DFT results

Q: What does r2SCAN+rVV10 give for PbMgSe2 (Pmmn)?
A: The B0 is 25 GPa.

Q: What does PET-OMat-S (machine-learned potential) give for Ta2W3Al2 (R-3m)?
A: The B0 is 197 GPa.